Computed values

crystal; symmetry; system; functional; remark; result
alpha′-Ag3In; Pm-3m; -; r2SCAN with spin–orbit coupling + Boltzmann transport; the same calculation in r2SCAN missed its lab check; "phonon-limited resistivity at 295 K 5.79 μΩ cm; phonon-limited resistivity at 373 K 7.36 μΩ cm; phonon-limited resistivity at 673 K 13.3 μΩ cm"
gas-phase ion-pair formation e⁻ + SiH3Me → SiH2Me⁺ + H⁻ + e⁻; -; -; PBE0-D3(BJ)//ωB97X-D3(BJ); not checked against measurements; thermochemical threshold energy at 0 K 10.58 eV
F on O's site in amorphous In-Zn oxide (In:Zn = 5:1); -; at an O site originally bonded to Zn at 1.87 Å, Zn at 1.91 Å, In at 2.03 Å, Fermi level at the conduction band minimum, against ½F2 and ½O2; HSE06 (relaxed in HSE06); "a learned potential made the glass; not checked against measurements; one site in one model"; formation energy (charge +1) -1.90 eV
the gas-phase dissociative ionization e⁻ + ZnEtF → ZnF⁺ + C2H5 + 2 e⁻; -; -; ωB97M-V//ωB97X-D3(BJ); not checked against measurements; thermochemical threshold energy at 0 K 12.39 eV
aqueous conversion of [Co(H2P2O7)(H2O)4] (octahedral, quartet, ligand bound by 2 phosphoryl O, protonated at phosphoryl O ×2) to [Co(H2P2O7)(H2O)5] (octahedral, quartet, ligand bound by 1 phosphoryl O, protonated at phosphoryl O ×2); -; "balanced by liquid water; ligand, in any protonation state: pyrophosphate"; LC-ωPBE-D3(BJ)/SMD//B3LYP-D4 with no outer waters; not checked against measurements; standard Gibbs energy change at 25 °C 12.0 kJ/mol
3C-silicon carbide; -; Co at the Si position, charge +1, no free-carrier scattering, 1e20 defects/cm³; HSE06 (partly with r2SCAN force constants) + T-matrix and Boltzmann transport; "the same calculation in r2SCAN missed its lab check on dopants that give free carriers; from a small supercell, whose images affect the defect strongly"; "mean phonon-defect scattering rate from the mass change alone (2 THz) 0.087 ns⁻¹; mean phonon-defect scattering rate from the mass change alone (3 THz) 0.53 ns⁻¹; mean phonon-defect scattering rate from the mass change alone (4 THz) 2.2 ns⁻¹; mean phonon-defect scattering rate from the mass change alone (6 THz) 30 ns⁻¹; mean phonon-defect scattering rate from the mass change alone (8 THz) 110 ns⁻¹; mean phonon-defect scattering rate from the mass change alone (12 THz) 43 ns⁻¹"
amorphous In-Ga-Zn-O (In:Ga:Zn = 1:4:1); -; O atom (bonded to 1 In and 2 Ga at 1.88 to 2.11 Å), defect-free, quenched sample 2; r2SCAN with semicore states; "such values missed their lab check; a learned potential made the glass"; quadrupole coupling C_Q of ¹⁷O 5.06 MHz
elementary step Ni(acac)2* → Ni(CH3C(O)CHC(CH2)O)(acac)* + H* over Ni(111); -; acac: acetylacetonate; rev-vdW-DF2; this method missed its lab check; "activation barrier from the adsorbed reactant 0.44 eV; energy of the transition state relative to the gas-phase reactant -1.73 eV"
gas-phase dissociative ionization e⁻ + AlCpCl2 → AlCl2 + Cp⁺ + 2 e⁻; -; -; B2GP-PLYP-D3(BJ)//ωB97X-D3(BJ); not checked against measurements; thermochemical threshold energy at 0 K 11.59 eV
(001)-oriented monoclinic ZrO2 after surface hydroxylation (7.5 × 10¹⁴ OH/cm² in bridging sites); -; "Mo atom (in ClMoO2; bonded to 2 O and Cl, and to 3 O of the surface) of the adsorbed product of the step O-H* + MoO2Cl2 → O-MoO2Cl* + HCl, coverage 0.93 per nm²"; HSE06 ΔSCF on r2SCAN+rVV10 geometries; "its lab check passed, but had no case like this; its calibration, in a metal, may not carry over; the product may have lower forms; less sure, as electrons probably drifted into a level that the hole pulls down; functionals disagree widely; less sure for a transition metal in a compound"; core-level Mo 3d5/2 binding energy (from the vacuum level of the adsorbate-free surface, calibrated to one measured line) 238.27 eV
pre-reactive complex for HfCl4 + Si(OOH)(OSiH3)3 → Hf(OOSi(OSiH3)3)Cl3 + HCl (gas phase); -; "singlet; second reactant: a molecular model of a hydroperoxide; surface modeled: silica"; PBE0-D3(BJ)//ωB97X-D3(BJ); not checked against measurements; enthalpy at 298 K relative to the separated reactants -78.1 kJ/mol
substitutional Sb atom in the top layer of Al(111); -; -; rev-vdW-DF2; -; "height of Sb above the clean surface's top atoms 0.67 Å; displacement of Sb from the lattice site 0.67 Å; distance from Sb to the nearest Al 2.98 Å; Bader charge of Sb -0.71 e; largest displacement of a host atom 0.08 Å"
zinc-blende GaAs; F-43m; Ir on Ga's site; HSE06; -; "distance from the Ir atom to its nearest neighbour, As (charge -1) 2.37 Å; displacement of the Ir atom from the lattice site (charge -1) 0.19 Å"
hafnium carbide; Fm-3m; bound H–vacancy pair, with the vacancy on the C site,, H next to 6 Hf; r2SCAN; rough, from a coarse k-mesh; relaxation volume 0.8 Å³
dissociation of adsorbed H2 into 2 H adatoms on Mo(110) with C6H6 preadsorbed at 1.1 nm⁻²; -; 1.75 nm² cell; optB88-vdW//rev-vdW-DF2; the same calculation in rev-vdW-DF2 missed its lab check on clean surfaces' barriers; "activation barrier from the adsorbed reactant 0.10 eV; reverse activation barrier from the separately adsorbed products 1.14 eV; energy of the transition state relative to the gas-phase reactant -0.25 eV"
gaseous Ru(C2H4)(CO)4; -; -; PBE0-D3(BJ); -; "dipole moment 1.25 D; HOMO energy -6.77 eV; calculated HOMO-LUMO gap 5.33 eV; zero-point energy 230.8 kJ/mol; standard entropy at 298 K 456 J/(mol K); harmonic wavenumber of the strongest infrared band 2122 cm-1"
LiPtIn2; Fm-3m; r2SCAN structure; r2SCAN + Boltzmann transport with a constant mean free path; not checked against measurements; "transverse orbital magnetoresistance Δρ/ρ (averaged over three axes, with field times mean free path at 100 T nm) 1.0 %; transverse orbital magnetoresistance Δρ/ρ (averaged over three axes, with field times mean free path at 1000 T nm) 25 %; longitudinal orbital magnetoresistance Δρ/ρ (averaged over three axes, with field times mean free path at 100 T nm) 0.86 %; longitudinal orbital magnetoresistance Δρ/ρ (averaged over three axes, with field times mean free path at 1000 T nm) 20 %"
H/Si(111) at a coverage of one H on each first-layer Si; -; reaction Si-H* + GaMe3 → Si-GaMe2* + CH4 (ligand exchange on a hydrogen-ended surface), 1.15 nm² cell; HSE06-D3(BJ)//r2SCAN+rVV10 with a CCSD(T) cluster correction; not checked against measurements; "adsorption energy before reaction (negative if bound) -0.46 eV; reaction energy (from the separated reactants to the separated products) -0.96 eV; reaction energy (from the separated reactants to the adsorbed products, before desorption) -1.09 eV; desorption energy of the gaseous product 0.14 eV"
gold; Fm-3m; Co substituting for Au at an intrinsic stacking fault (ISF) on (111); PBEsol on r2SCAN geometries; not checked against measurements; "segregation energy (on the site nearest the fault plane, negative if bound) 0.086 eV; segregation energy (on the lowest site near the fault, negative if bound) 0.006 eV"
pair of neutral Ti and Sr atoms in vacuum; -; lowest electronic state found, relative to the separate atoms; scalar-relativistic LDA; not checked against measurements; "interaction energy (0.25 Å apart) 8837.7 eV; interaction energy (0.3 Å apart) 5816.3 eV; interaction energy (0.35 Å apart) 4023.9 eV; interaction energy (0.4 Å apart) 2757.0 eV; interaction energy (0.45 Å apart) 1952.8 eV; interaction energy (0.5 Å apart) 1431.4 eV"
amorphous Al2O3 on monolayer MoS2; -; "O atom (bonded to 3 Al at 1.74 to 1.87 Å; 6.4 Å into the amorphous Al2O3 from the interface) in a stack"; PBEsol ΔSCF on HSE06+D3(BJ) geometries; "atoms' shifts narrowly missed their lab check; one small model of the interface"; "core-level O 1s binding-energy shift (relative to the mean line inside the amorphous Al2O3) 0.17 eV; initial-state part of the O 1s shift (relative to the mean line inside the amorphous Al2O3) -0.03 eV; final-state (screening) part of the O 1s shift (relative to the mean line inside the amorphous Al2O3) 0.20 eV"
Sc3P2; Pnma; r2SCAN structure, axes b < a < c; HSE06 + Boltzmann transport with a constant mean free path; "the same calculation in r2SCAN missed its lab check; the mean Hall coefficient's sign depends on the scattering that is assumed; so anisotropic that a polycrystal's value can lie far from the mean"; "ordinary weak-field Hall coefficient at 295 K (negative if electron-like) (field along a) -3.61 ×10⁻¹⁰ m³/C; ordinary weak-field Hall coefficient at 295 K (negative if electron-like) (field along b) -5.41 ×10⁻¹⁰ m³/C; ordinary weak-field Hall coefficient at 295 K (negative if electron-like) (field along c) -3.22 ×10⁻¹⁰ m³/C; ordinary weak-field Hall coefficient at 295 K (negative if electron-like) (averaged over directions) -4.08 ×10⁻¹⁰ m³/C"
solid CH3BCl5NSi (SMILES CN(B(Cl)Cl)[Si](Cl)(Cl)Cl); -; molecular crystal, space group P21/m, 2 formula units per primitive cell; PBE0-D4//rev-vdW-DF2; "the same calculation in rev-vdW-DF2 missed its lab check on differences between like compounds; melting and decomposition are ignored"; "log10 of the vapor pressure in Pa (0 °C) 1.1; log10 of the vapor pressure in Pa (25 °C) 2.3; log10 of the vapor pressure in Pa (50 °C) 3.3; log10 of the vapor pressure in Pa (100 °C) 4.9; sublimation temperature at a vapor pressure of 1 Torr 295 K"
clean Ru(0001); -; "reaction [C6H5N]H* + Ru(dmpd)2 → [C6H5N]Ru(dmpd)* + Hdmpd (Ru(dmpd)2 = bis(2,4-dimethylpentadienyl)ruthenium) at a full inhibitor layer of aniline (bound by aniline → C6H6N* + ½ H2; 1.9 per nm²), 1.57 nm² cell, gas at 10 Pa"; transition-state theory on rev-vdW-DF2//r2SCAN+rVV10; "not checked against measurements; a spectator ligand has slipped on or left its metal; with estimated vibrations"; "log10 of the net rate per site in s⁻¹, ignoring competing reactions (150 °C) -17.3; log10 of the net rate per site in s⁻¹, ignoring competing reactions (250 °C) -14.5; log10 of the net rate per site in s⁻¹, ignoring competing reactions (350 °C) -12.6"
•Si≡Si3 defect near the Si2N2O/Si(001) interface; -; 1.0 Å into the Si from interface 2, total charge 0, reaction: Si• + H2 → Si-H + H; r2SCAN + harmonic transition-state theory; "one path at one site in one model; the released atom ends up bonded, not free; an end point may not be fully relaxed; the path dips below its end; only H's modes are counted; no tunnelling; the same calculation in HSE06 missed its lab check"; "kinetic isotope effect on the reverse rate, hydrogen over deuterium (at 125 °C) 2.6; kinetic isotope effect on the reverse rate, hydrogen over deuterium (at 400 °C) 1.8"
ditungsten nitride; I41/amd; vacancy-mediated Ti diffusion, on W's site, paired with a vacancy of W; r2SCAN; -; "Bader charge of Ti (in the lowest state) 1.64 e; magnetic moment of Ti (in the lowest state) 0.0 μB; relaxation volume (in the lowest state) -0.4 Å³; shortest Ti-N distance (in the lowest state) 2.03 Å"
P42/nmc-phase HfO2 whose cation sites are 3.12% Mg and whose O sites are 1.56% vacant, the vacancies compensating the dopant; -; clamped to the polar phase's (001) plane at -1% biaxial strain, in its own lowest orientation, one quasi-random Hf31MgO63 cell; PBEsol; "not checked against measurements; the tetragonal cell is distorted, and is tetragonal only on average"; "shortest edge of the pseudocubic cell 4.965 Å; middle edge of the pseudocubic cell 5.114 Å; longest edge of the pseudocubic cell 5.168 Å"
dissociation of adsorbed CH3CH(CH3)NC(CH3)NC(CH2)CH3 into adsorbed CH3C(CH2)NC(CH3)NC(CH3)CH3 and an adsorbed H atom on Ni-terminated δ-Ni2Si(100) (axes b < a < c); -; -; harmonic transition-state theory on optB88-vdW//rev-vdW-DF2; the same calculation in rev-vdW-DF2 missed its lab check on barriers; "log10 of the forward rate constant in s⁻¹ (200 °C) 3.1; log10 of the forward rate constant in s⁻¹ (300 °C) 4.8; log10 of the forward rate constant in s⁻¹ (400 °C) 6.1; log10 of the backward rate constant in s⁻¹ (300 °C, per site at unit coverages) 7.4"
bcc W(110) / 7 atomic planes of N-terminated rock-salt TiN(111) / hcp Ru(0001) junction; -; listed from the bottom up, matched at 10:9:12 surface cells, strained by up to 3.1%, each crystal's close-packed rows turned from the last one's by 0° then 29°; r2SCAN; "this method missed its lab check; an idealized interface"; "work of adhesion (between the lower W and the TiN) 4.20 J/m²; work of adhesion (between the TiN and the upper Ru) 2.63 J/m²"
bare CoSi2(111), ending in a Si-Co-Si trilayer; -; "surface Co atom (bonded to 7 Si, and to 2 C of the adsorbate; 0.6 Å below the adsorbate-free surface's top heavy atom) beside intact adsorbed C2H2, coverage 0.91 per nm²"; r2SCAN ΔSCF on r2SCAN+rVV10 geometries; "its lab check passed, but had no case like this; its calibration, in a metal, may not carry over"; core-level Co 2p3/2 binding energy (from the Fermi level, calibrated to one measured line) 778.50 eV
HfO2 (polar orthorhombic Pca2₁) doped with La on 12.5% of the cation sublattice and charge-balanced by vacancies on 3.12% of O sites; -; stress-free, one quasi-random Hf28La4O62 cell, uniform polarization reversal with oxygen crossing the cation planes, through Pbcm; HSE06 on r2SCAN+rVV10 geometries; includes an atom's hop to another site; calculated band gap (at the transition state) 4.55 eV
aqueous [CuBr(H2O)4]⁺; -; square pyramidal, doublet; ωB97M-V/SMD//B3LYP-D4 with no outer waters; -; "HOMO energy -9.785 eV; LUMO energy (may be a diffuse state) -1.459 eV; continuum solvation energy -352.8 kJ/mol; dipole moment (about the center of mass) 13.85 D"